DFT results

According to DFT-PBEsol, ZrPdAg (I4mm) has a stiffness matrix element C13 of 106.7 GPa, a stiffness matrix element C33 of 253.0 GPa, a stiffness matrix element C44 of 63.00 GPa and a Poisson's ratio from the Hill-averaged bulk and shear moduli of 0.350. At the DFT-PBEsol level, V4Fe5Al (P4/mmm, #123) shows a stiffness matrix element C13 of 187.3 GPa, a stiffness matrix element C33 of 321.1 GPa, a stiffness matrix element C44 of 94.00 GPa, a maximum site-projected spin moment of 0.990 Bohr magnetons, a Poisson's ratio from the Hill-averaged bulk and shear moduli of 0.330 and a longitudinal acoustic velocity (polycrystalline average) of 6.877 km s⁻¹. At the DFT (r2SCAN) level, Co2Cu2Al (I4/mmm, #139) (remark: doubtful: it relaxed to a cell whose proportions differ from the given one's by over 8%) shows a stiffness matrix element C13 of 152.9 GPa, a stiffness matrix element C33 of 158.2 GPa, a stiffness matrix element C44 of 139.8 GPa, a maximum site-projected spin moment of 1.594 Bohr magnetons, a mL (most magnetic element) of 0.063 Bohr magnetons and a Poisson's ratio from the Hill-averaged bulk and shear moduli of 0.340. According to DFT-PBEsol, ScInTe2 (R-3m, #166) has a stiffness matrix element C13 of 25.86 GPa, a stiffness matrix element C33 of 65.93 GPa, a stiffness matrix element C44 of 35.72 GPa, a Poisson's ratio from the Hill-averaged bulk and shear moduli of 0.232, a longitudinal acoustic velocity (polycrystalline average) of 3.450 km s⁻¹ and a polycrystalline shear wave velocity of 2.037 km s⁻¹. At the DFT-PBEsol level, Fe4Co3Ni9 (P-4m2) shows a stiffness matrix element C13 of 184.7 GPa, a stiffness matrix element C33 of 314.9 GPa, a stiffness matrix element C44 of 162.7 GPa, a maximum site-projected spin moment of 2.863 Bohr magnetons and a Poisson's ratio from the Hill-averaged bulk and shear moduli of 0.288. At the DFT-PBEsol level, CoCu6 (R-3m, #166) shows a stiffness matrix element C13 of 105.5 GPa, a stiffness matrix element C33 of 310.5 GPa, a stiffness matrix element C44 of 56.36 GPa, a maximum site-projected spin moment of 1.542 Bohr magnetons, a Poisson's ratio from the Hill-averaged bulk and shear moduli of 0.331 and a longitudinal acoustic velocity (polycrystalline average) of 5.342 km s⁻¹. According to SOGGA, La2S2Po (P-3m1, #164) has a stiffness matrix element C13 of 40.75 GPa, a stiffness matrix element C33 of 79.56 GPa, a stiffness matrix element C44 of 34.93 GPa and a Poisson's ratio from the Hill-averaged bulk and shear moduli of 0.315. At the DFT-PBEsol level, B5PAs3Sb (R3m, #160) shows a stiffness matrix element C13 of 41.41 GPa, a stiffness matrix element C33 of 332.7 GPa, a stiffness matrix element C44 of 109.0 GPa, a Poisson's ratio from the Hill-averaged bulk and shear moduli of 0.157, a calculated Vickers hardness (empirical relation) of 18.17 GPa and a longitudinal acoustic velocity (polycrystalline average) of 7.597 km s⁻¹. At the DFT-PBEsol level, MgFe4Rh5 (P4/mmm, #123) shows a stiffness matrix element C13 of 151.3 GPa, a stiffness matrix element C33 of 261.2 GPa, a stiffness matrix element C44 of 116.6 GPa, a maximum site-projected spin moment of 3.221 Bohr magnetons, a Poisson's ratio from the Hill-averaged bulk and shear moduli of 0.300 and a longitudinal acoustic velocity (polycrystalline average) of 5.736 km s⁻¹. At the DFT-PBEsol level, TiNi6Ge6 (P6/mmm, #191) shows a stiffness matrix element C13 of 113.5 GPa, a stiffness matrix element C33 of 374.2 GPa, a stiffness matrix element C44 of 75.79 GPa, a maximum site-projected spin moment of 0.385 Bohr magnetons, a Poisson's ratio from the Hill-averaged bulk and shear moduli of 0.303 and a longitudinal acoustic velocity (polycrystalline average) of 5.747 km s⁻¹. According to DFT-PBEsol, SrZnO2 (P3_121, #152) has a stiffness matrix element C13 of 73.88 GPa, a stiffness matrix element C33 of 131.9 GPa, a stiffness matrix element C44 of 32.52 GPa, a Poisson's ratio from the Hill-averaged bulk and shear moduli of 0.362, a longitudinal acoustic velocity (polycrystalline average) of 5.251 km s⁻¹ and a polycrystalline shear wave velocity of 2.439 km s⁻¹. At the DFT (r2SCAN) level, Ni2Pd4AgBi (P4/mmm) shows a stiffness matrix element C13 of 128.2 GPa, a stiffness matrix element C33 of 189.7 GPa, a stiffness matrix element C44 of 58.77 GPa, a maximum site-projected spin moment of 0.674 Bohr magnetons, a formation energy referenced to the P4/mmm phases of Pd6AgBi and Ni6AgBi of 33.21 meV per atom and a Poisson's ratio from the Hill-averaged bulk and shear moduli of 0.363. According to DFT-PBEsol, TaNiGa (I4mm) has a stiffness matrix element C13 of 165.6 GPa, a stiffness matrix element C33 of 246.5 GPa, a stiffness matrix element C44 of 120.9 GPa, a Poisson's ratio from the Hill-averaged bulk and shear moduli of 0.323, a longitudinal acoustic velocity (polycrystalline average) of 4.919 km s⁻¹ and a polycrystalline shear wave velocity of 2.517 km s⁻¹. According to DFT-PBEsol, BaAgZn2 (R3m, #160) has a stiffness matrix element C13 of 20.90 GPa, a stiffness matrix element C33 of 62.51 GPa, a stiffness matrix element C44 of 6.69 GPa, a Poisson's ratio from the Hill-averaged bulk and shear moduli of 0.339, a longitudinal acoustic velocity (polycrystalline average) of 3.158 km s⁻¹ and a polycrystalline shear wave velocity of 1.558 km s⁻¹. According to DFT (r2SCAN), RhCo3 (P6_3/mmc, #194) has a stiffness matrix element C13 of 147.4 GPa, a stiffness matrix element C33 of 414.0 GPa, a stiffness matrix element C44 of 85.24 GPa, a maximum site-projected spin moment of 2.005 Bohr magnetons, a Poisson's ratio from the Hill-averaged bulk and shear moduli of 0.332 and a longitudinal acoustic velocity (polycrystalline average) of 5.908 km s⁻¹. According to DFT-PBEsol, SrMgZn (P-6m2, #187) has a stiffness matrix element C13 of 21.10 GPa, a stiffness matrix element C33 of 28.83 GPa, a stiffness matrix element C44 of 16.97 GPa, a Poisson's ratio from the Hill-averaged bulk and shear moduli of 0.307, a longitudinal acoustic velocity (polycrystalline average) of 3.598 km s⁻¹ and a polycrystalline shear wave velocity of 1.899 km s⁻¹. According to BEEF-vdW, Ta2AuAl (P4/mmm, #123) has a stiffness matrix element C13 of 127.3 GPa, a stiffness matrix element C33 of 243.8 GPa, a stiffness matrix element C44 of 107.4 GPa, a Poisson's ratio from the Hill-averaged bulk and shear moduli of 0.316, a longitudinal acoustic velocity (polycrystalline average) of 4.353 km s⁻¹ and a polycrystalline shear wave velocity of 2.256 km s⁻¹. According to DFT-PBEsol, RaAs2O6 (P-31m, #162) has a stiffness matrix element C13 of 54.83 GPa, a stiffness matrix element C33 of 160.3 GPa, a stiffness matrix element C44 of 40.36 GPa, a Poisson's ratio from the Hill-averaged bulk and shear moduli of 0.292, a longitudinal acoustic velocity (polycrystalline average) of 5.438 km s⁻¹ and a polycrystalline shear wave velocity of 2.947 km s⁻¹. According to DFT-PBEsol, Fe2Rh3Cu (P-3m1, #164) has a stiffness matrix element C13 of 138.6 GPa, a stiffness matrix element C33 of 383.0 GPa, a stiffness matrix element C44 of 58.43 GPa, a maximum site-projected spin moment of 3.175 Bohr magnetons, a Poisson's ratio from the Hill-averaged bulk and shear moduli of 0.359 and a longitudinal acoustic velocity (polycrystalline average) of 5.466 km s⁻¹. According to DFT-PBEsol, CrPt12Pd3 (P4/mmm) has a stiffness matrix element C13 of 224.2 GPa, a stiffness matrix element C33 of 349.6 GPa, a stiffness matrix element C44 of 98.50 GPa, a maximum site-projected spin moment of 2.366 Bohr magnetons and a Poisson's ratio from the Hill-averaged bulk and shear moduli of 0.360. According to DFT-PBEsol, MgB2GeO6 (R-3, #148) has a stiffness matrix element C13 of 69.82 GPa, a stiffness matrix element C33 of 216.7 GPa, a stiffness matrix element C44 of 69.46 GPa and a Poisson's ratio from the Hill-averaged bulk and shear moduli of 0.242. According to DFT-PBEsol, Fe13Co2Ir (P4/mmm, #123) has a stiffness matrix element C13 of 168.0 GPa, a stiffness matrix element C33 of 304.7 GPa, a stiffness matrix element C44 of 139.4 GPa, a highest zone-center phonon frequency of the computed cell of 331.1 1/cm, a maximum site-projected spin moment of 2.518 Bohr magnetons and a formation energy referenced to the P4/mmm phases of Fe13Ir3 and Fe13Co3 of -1.384 meV per atom. At the DFT-PBEsol level, Co3Cu5 (R-3m) shows a stiffness matrix element C13 of 104.9 GPa, a stiffness matrix element C33 of 326.5 GPa, a stiffness matrix element C44 of 64.29 GPa, a maximum site-projected spin moment of 1.639 Bohr magnetons, a Poisson's ratio from the Hill-averaged bulk and shear moduli of 0.320 and a longitudinal acoustic velocity (polycrystalline average) of 5.572 km s⁻¹. According to DFT-PBEsol, Fe7Pt6Pd (P4/mmm, #123) has a stiffness matrix element C13 of 168.6 GPa, a stiffness matrix element C33 of 338.8 GPa, a stiffness matrix element C44 of 129.4 GPa, a maximum site-projected spin moment of 2.946 Bohr magnetons and a Poisson's ratio from the Hill-averaged bulk and shear moduli of 0.294. According to DFT-PBEsol, Mg2Cd3STe4 (R3m) has a stiffness matrix element C13 of 28.15 GPa, a stiffness matrix element C33 of 68.37 GPa, a stiffness matrix element C44 of 11.35 GPa, a Poisson's ratio from the Hill-averaged bulk and shear moduli of 0.351, a longitudinal acoustic velocity (polycrystalline average) of 3.491 km s⁻¹ and a polycrystalline shear wave velocity of 1.671 km s⁻¹. According to DFT-PBEsol, Ag2InBS4 (I-4, #82) has a stiffness matrix element C13 of 68.97 GPa, a stiffness matrix element C33 of 96.69 GPa, a stiffness matrix element C44 of 20.43 GPa, a Poisson's ratio from the Hill-averaged bulk and shear moduli of 0.384, a longitudinal acoustic velocity (polycrystalline average) of 4.605 km s⁻¹ and a polycrystalline shear wave velocity of 1.998 km s⁻¹. According to DFT-PBEsol, Ni2CuIn (I-4m2, #119) has a stiffness matrix element C13 of 147.0 GPa, a stiffness matrix element C33 of 198.9 GPa, a stiffness matrix element C44 of 77.06 GPa, a Poisson's ratio from the Hill-averaged bulk and shear moduli of 0.359, a longitudinal acoustic velocity (polycrystalline average) of 4.917 km s⁻¹ and a polycrystalline shear wave velocity of 2.304 km s⁻¹. According to DFT-PBEsol, CdZn4S3Se2 (I-4m2) has a stiffness matrix element C13 of 58.74 GPa, a stiffness matrix element C33 of 94.54 GPa, a stiffness matrix element C44 of 36.67 GPa, a Poisson's ratio from the Hill-averaged bulk and shear moduli of 0.326, a longitudinal acoustic velocity (polycrystalline average) of 4.685 km s⁻¹ and a polycrystalline shear wave velocity of 2.383 km s⁻¹. According to DFT-PBEsol, Al2BP2As (I-4m2) has a stiffness matrix element C13 of 68.26 GPa, a stiffness matrix element C33 of 184.6 GPa, a stiffness matrix element C44 of 60.14 GPa, a Poisson's ratio from the Hill-averaged bulk and shear moduli of 0.268, a calculated Vickers hardness (empirical relation) of 8.068 GPa and a longitudinal acoustic velocity (polycrystalline average) of 7.363 km s⁻¹. At the DFT-PBEsol level, Na3GaI4 (I4/mmm) shows a stiffness matrix element C13 of 6.64 GPa, a stiffness matrix element C33 of 40.39 GPa, a stiffness matrix element C44 of 5.77 GPa, a Poisson's ratio from the Hill-averaged bulk and shear moduli of 0.283, a longitudinal acoustic velocity (polycrystalline average) of 2.732 km s⁻¹ and a polycrystalline shear wave velocity of 1.503 km s⁻¹. At the rVV10 level, MnGeTe3 (R-3) shows a stiffness matrix element C13 of 18.69 GPa, a stiffness matrix element C33 of 33.09 GPa, a stiffness matrix element C44 of 7.88 GPa, a maximum site-projected spin moment of 3.590 Bohr magnetons and a Poisson's ratio from the Hill-averaged bulk and shear moduli of 0.309. At the DFT-PBEsol level, RuIr2Co9 (P-6m2, #187) shows a stiffness matrix element C13 of 136.5 GPa, a stiffness matrix element C33 of 425.3 GPa, a stiffness matrix element C44 of 113.4 GPa, a maximum site-projected spin moment of 1.723 Bohr magnetons and a Poisson's ratio from the Hill-averaged bulk and shear moduli of 0.279.